Computed values

[rev-vdW-DF2//r²SCAN+rVV10] hydrogen-terminated Si(001)-2×1 surface, reaction GeH3(g) + H* → GeH4(g) (abstraction by a radical) at a surface Si atom, A_cell = 2.36 nm² (remark: not checked against measurements): reactant Ead (negative for exothermic adsorption) = -0.25 eV, reaction energy after byproduct desorption, relative to the separated reactants = -0.27 eV, reaction energy ΔE from non-interacting reactants to adsorbed products, desorption not included = -0.46 eV, energy of desorption of the volatile reaction product = 0.19 eV
[r²SCAN+rVV10] zinc blende GaN co-doped with 4.17% Mg and 4.17% Si on the cation sites, fully relaxed, single Ga44Mg2Si2N48 SQS: mean Bader charge on Ga atoms = 1.65 e, mean Bader charge on Si atoms = 3.14 e, mean Bader charge on Mg atoms = 1.69 e, mean Bader charge on N atoms = -1.72 e
[r²SCAN-D4//rev-vdW-DF2] solid W(C12H18)(CO)3 (C12H18 has SMILES Cc1c(C)c(C)c(C)c(C)c1C), molecular crystal, space group Pbca, 8 formula units per primitive cell, hypothetical packing copied from the Cr analogue (remark: the same calculation in rev-vdW-DF2 missed its lab check on differences between like compounds): sublimation energy excluding zero-point and thermal contributions = 125.1 kJ/mol, sublimation enthalpy at 298 K from the static energy with a −2RT correction = 120.1 kJ/mol, D4 term of the sublimation energy excluding zero-point and thermal effects = 66.1 kJ/mol
[transition-state theory on RPBE//r²SCAN+rVV10] fluorine-covered α-cristobalite SiO2(101) at 4.9 F atoms/nm², etch step (*O)2SiF2 + CF2(g) → (*O)SiF2-CF2-*O (CF2 inserting into the Si-O back bond; once the site has reacted with 1 HF), A_cell = 1.63 nm² (remark: r2SCAN+rVV10 missed its lab check on barriers): decadic logarithm of the barrier-crossing frequency per vacant site in s⁻¹ from the gas at 1 Torr and 25 °C = -14.1, decadic logarithm of the barrier-crossing frequency per vacant site in s⁻¹ from the gas at 1 Torr and 250 °C = -7.8, decadic logarithm of the barrier-crossing frequency per vacant site in s⁻¹ from the gas at 1 Torr and 600 °C = -4.2
[PBEsol on rescaled r²SCAN geometries] Ru in P63/mmc, free-standing 0.8 nm diameter [0001] nanowire, 16 atoms per repeat: N(EF) = 1.71 states/(eV atom)
[r²SCAN + T-matrix and Boltzmann transport] alpha-Al2O3, Be substituting for Al, q = -1, Be relaxed off-site, no electron–phonon scattering, defect density 1e20 cm⁻³, isotropic average (remark: this method missed its lab check on dopants that give free carriers): lattice thermal conductivity at 300 K with defect scattering from the mass difference only = 38.4 W/m·K
[RPBE + transition-state theory with r²SCAN vibrations] PdAl in P213, stoichiometric crystal (remark: the same calculation in r2SCAN missed its lab check on diffusion in compounds): local Arrhenius slope at 300 °C, as an activation energy, of the net-transport (not tracer) diffusivity of Pd = 3.23 eV, base-10 logarithm of the net-transport diffusion coefficient of palladium, as distinct from its tracer value, in cm²/s at 100 °C = -43.7, base-10 logarithm of the net-transport diffusion coefficient of palladium, as distinct from its tracer value, in cm²/s at 300 °C = -28.5, base-10 logarithm of the net-transport diffusion coefficient of palladium, as distinct from its tracer value, in cm²/s at 400 °C = -24.3
[B2GP-PLYP-D3(BJ)//ωB97X-D3(BJ)] dissociative electron attachment to gas-phase ZrCl3(NH2) yielding ZrCl2(NH2)⁻ + Cl (remark: not checked against measurements): thermochemical threshold at 0 K = 4.10 eV
[HSE06 on r²SCAN geometries] amorphous indium gallium zinc oxide with an atomic ratio of In:Ga:Zn = 2:1:1, O atom (bonded to 2 In and 1 Ga; 2.61 Å from the defect) at an O vacancy (charge +2; the missing O was bonded to 2 In and 2 Zn; nearest metals Zn at 1.8 Å, Zn at 2.1 Å, In at 2.3 Å, In at 2.7 Å and Ga at 3.3 Å) (remark: such values missed their lab check; a learned potential made the glass; includes a lasting rearrangement of the glass): NQCC C_Q for ¹⁷O = 6.02 MHz
[ωB97X-D3(BJ)] gaseous InH(NEtMe)⁻, singlet, anion of: (ethylmethylamido)hydridoindium: zero-point energy = 3.077 eV
[HISS] m-ZrO2, Zr vacancy, spin-polarized, total moment 1 μB at charge state -1 and 0 μB at charge state -2, not the lowest-energy structure but a metastable one at charge state -1 (remark: one charge is never the lowest (negative U); this method missed its lab check): (−/2−) double acceptor level above the valence band = 2.59 eV, (−/2−) double acceptor level below the conduction band = 3.55 eV
[r²SCAN+rVV10] planar-constrained hexagonal h-Al0.67Sc0.33N with 4.17% of the cations replaced by Y, fully relaxed, single Al30Sc16Y2N48 SQS: effective coordination number of aluminum = 4.5, average bond length of Al = 1.980 Å, effective coordination number of scandium = 4.8, average bond length of Sc = 2.117 Å, effective coordination number of yttrium = 4.9, average bond length of Y = 2.218 Å
[GGA-PBEsol] rutile-type TiO2 with 1 substitutional Mg on the Ti sublattice and 2 interstitial H per 8-formula-unit cell, Cm symmetry, lowest in energy of the configurations tested, zero-stress cell, axes as in ideal rutile (a ≤ b), single domain at constant strain and 0 K (remark: the same calculation in r2SCAN+rVV10 missed its lab check; undoped rutile TiO2 comes out much too soft): dielectric constant along c between fields of ±1 MV/cm = 101, induced polarisation along the c axis at 1 MV/cm = 8.87 μC cm⁻², energy-storage density W at E = 1 MV/cm (E ∥ c) = 4.39 J/cm³
[RPBE//rev-vdW-DF2] the reaction 12/7 Ni2Si(s) + Ni(EtCp)2(g) → 1/7 Ni31Si12(s) + 19/2 C(s) + 9/2 CH4(g) (remark: this method missed its lab check, putting depositions too far uphill): ΔE_elec of reaction = -5.02 eV, Gibbs reaction energy at 200 °C, all gases at 1 bar each = -7.09 eV, Gibbs reaction energy at 300 °C, all gases at 1 bar each = -7.47 eV, Gibbs reaction energy at 400 °C, all gases at 1 bar each = -7.82 eV
[HSE06 on r²SCAN geometries] amorphous InGaZnO4, O atom (bonded to 1 In, 1 Ga and 1 Zn; 3.43 Å from the defect) at an O vacancy (charge 0; the missing O was bonded to 2 In and 1 Ga; nearest metals In at 1.9 Å, In at 1.9 Å, Ga at 3.0 Å, In at 3.1 Å and Ga at 3.5 Å) (remark: such values missed their lab check; a learned potential made the glass): NQCC C_Q for ¹⁷O = -5.14 MHz
[r²SCAN] polar Pca2₁ phase of Hf0.5Zr0.5O2 with 6.25 cat.% Sc and compensating vacancies on 1.56% of O sites, coherently strained (001) film, +3% biaxial, disorder represented by one Hf15Zr15Sc2O63 quasirandom cell, single ferroelectric domain, 1-axis long, 3-axis parallel to the fluorite-referenced polarization (remark: not checked against measurements): C44 = 74 GPa, C55 = 34 GPa, C66 = 76 GPa
[r²SCAN on HSE06 geometries] 3C-SiC, O–vacancy defect pair (O_C–V_Si), 3C polytype, charge -1, spin 1/2, about Cs symmetry, nucleus: Si with 4 C at 1.83 to 1.91 Å, 1.83 Å from the atom with the most spin (remark: the isotropic part lacks core polarization): isotropic hyperfine interaction with the ²⁹Si nucleus = 28.7 MHz, silicon-29 dipolar hyperfine coupling constant (A∥ − A_iso)/2 = 0.52 MHz
[RPBE] cluster of 5 Ni atoms on Cu(111), unreacted adsorbed state (remark: the same calculation in r2SCAN+rVV10 missed its lab check): energy of the heaped or upright form less the flat-lying form = 0.15 eV
[a mean-field microkinetic model on rev-vdW-DF2 (worse than guessing on published processes)] thermal ALD of CoSi2 on Si-terminated CoSi2(111) from Co(EtCp)2, then Si2Cl6, then H2, doses: 10 Pa for 2 s then 100 Pa for 10 s then 100 Pa for 10 s, with 5 s purges (remark: this model missed its lab check; growth from the precursor alone may be false; the model has no sink for the precursor's carbon, so any that stays limits growth; no growth of CoSi2; that may be false, as this functional puts deposition too far uphill): net GPC (Co, 100 °C) = 0.00 atoms/nm², net GPC (Si, 100 °C) = 0.00 atoms/nm²
[HISS + transition-state theory with r²SCAN prefactors] an O vacancy holding two H in amorphous In-Zn oxide (In:Zn = 1:5), mean over sites (remark: a learned potential made the glass; not checked against measurements; in r2SCAN it would probably ionise first at some sites): log10(k/s⁻¹) of the lowest-barrier metal-to-metal H hop at 100 °C, q = 0 = -0.5, log10(k/s⁻¹) of the lowest-barrier metal-to-metal H hop at 250 °C, q = 0 = 3.6, log10(k/s⁻¹) of the lowest-barrier metal-to-metal H hop at 400 °C, q = 0 = 5.8
[ωB97M-V without VV10//ωB97X-D3(BJ)] gaseous Ni(C2H4)(CO)2, name: dicarbonyl(ethylene)nickel (remark: not checked against measurements): mean static electronic polarizability volume α′ = 12.2 Å³
[PBE0-D3(BJ)/SMD//B3LYP-D4] aqueous cleavage of the Si-Si bond of SiH(OH)-SiH2 in the ring SiH(OH)(SiH2)4 (a cluster model of amorphous silicon) by HF, 3 added explicit waters, c(etchant) = 1 mol/L, along the associative path (remark: this method missed its lab check; the change with temperature is unreliable): base-10 logarithm of the per-bond Eyring rate in s⁻¹ at 80 °C and an etchant concentration of 1 mol L⁻¹ = 0.6
[B2GP-PLYP-D3(BJ)//ωB97X-D3(BJ)] reaction WCl5(NCO)(g) + e⁻ → WCl5⁺(g) + NCO⁻(g) + e⁻ (remark: not checked against measurements): thermochemical threshold at 0 K = 7.79 eV
[ωB97M-V/SMD//B3LYP-D4 with no outer waters] aqueous [Pd(NH3)(OH)(H2O)2]⁺, square planar, singlet: HOMO eigenvalue = -9.723 eV, energy of the lowest unoccupied molecular orbital (which may be diffuse) = 0.157 eV, continuum solvation free energy ΔG_solv = -340.9 kJ/mol, dipole moment in the center-of-mass frame = 9.43 D
[ωB97M-V//ωB97X-D3(BJ)] dissociation of AlF(OH)2⁻ into Al(OH)2 and F⁻ in the gas phase (remark: not checked against measurements): ΔE_diss(0 K) = 3.63 eV
[DD-RSH-CAM] 3R-InSe, B substituting for Se, 3a site, CN = 3 (In), d_avg = 2.65 Å: emission linewidth at 300 K for electron capture by the 0 charge state = 0.32 eV
[DD-r²SCAN + one-dimensional multiphonon theory with HSE06 coupling] m-HfO2, H–N defect pair (H_i–N_i), spin-polarized, total moment 1 μB at charge state +1 and 0 μB at charge state 0, not the lowest-energy structure but a metastable one at charge state 0 (remark: one charge is never the lowest (negative U); other routes probably dominate; such values missed their lab check badly, and real capture can be far faster): σn(T = 300 K) for direct multiphonon capture of an electron at a defect of charge +1 = 7.4e-24 cm²
[a collision-limit estimate on ωB97M(2)//PBE0-D3(BJ)] the gas-phase reaction La(mmp)3 → La(mmp)2 + mmp, mmp: 1-methoxy-2-methyl-2-propoxo (remark: not checked against measurements; the functionals disagree widely): log10 of an upper bound on the high-pressure rate constant in s⁻¹ at 200 °C = -37.1, log10 of an upper bound on the high-pressure rate constant in s⁻¹ at 300 °C = -26.9, log10 of an upper bound on the high-pressure rate constant in s⁻¹ at 400 °C = -19.8
[optB88-vdW//rev-vdW-DF2] dissociation of Mo((CH3)3CN)(NH2)* into Mo(NH2)* and (CH3)3CN* on Mo/N-terminated β-Mo2N(001) (remark: this method puts whole depositions too far uphill; the program warned about an electronic state): ΔrE for separately adsorbed species = 1.05 eV
[r²SCAN] amorphous indium gallium zinc oxide with an atomic ratio of In:Ga:Zn = 1:2:1, Zn atom (bonded to 4 O; to 5 O without the defect; 2.53 Å from the defect) at an O vacancy holding one H (charge -1; as H on metal; the missing O was bonded to 1 In, 1 Ga and 1 Zn; nearest metals Ga at 1.7 Å, In at 2.1 Å, Zn at 2.5 Å, Ga at 2.9 Å and Ga at 3.1 Å) (remark: such values missed their lab check; a learned potential made the glass; it may ionize in a larger cell; metals trap two of the electrons, and in HSE06 such forms are almost never as stable as charge +1): ⁶⁷Zn quadrupole coupling C_Q (eQV_zz/h) = -31.8 MHz, ηQ = 0.86
[r²SCAN] diffusion of the Si self-interstitial in bulk B20 CoSi (remark: this method missed its lab check; the defect's lowest form includes an antisite, and might come apart): energy barrier for migration = 0.59 eV
[ωB97X-D3(BJ)] silylation channel of the gas-phase SiBr4 + Si2H6 reaction leading to SiH3SiBr3 + SiH3Br: Si-Si distance (new bond in the first product) = 2.31 Å, Si-Si Mayer bond order (new bond in the first product) = 0.94, Hirshfeld charge q(Si) at the first product's reaction site = 0.19 e, r_Si–Br (new bond in product 2) = 2.21 Å, Mayer bond order of the new Si-Br bond in the second product = 1.13, Hirshfeld charge on Si in the second product = 0.31 e